Formula  Case  Functional  Remark  Al 2p3/2 binding energy shift relative to the substrate peak [eV]
clean α-Al2O3(0001)  surface Al atom (bonded to 3 O, and to N of the adsorbate; 0.6 Å above the adsorbate-free surface's top heavy atom) beside the adsorbed product of the step NH3 → NH2* + H* (NH3 dissociates at a bond to H), surface concentration Γ = 0.73 nm⁻²  PBEsol ΔSCF on r2SCAN+rVV10 geometries  the product may have lower forms  -0.48
AlN(10-10) with one NH2 adsorbed at each top-layer Al site and one H at each top-layer N site  Al atom (bonded to 3 C, and to N of the surface) of intact adsorbed AlMe3, surface concentration Γ = 1.08 nm⁻²  HSE06 ΔSCF on r2SCAN+rVV10 geometries  its lab check passed, but had no case like this  -1.20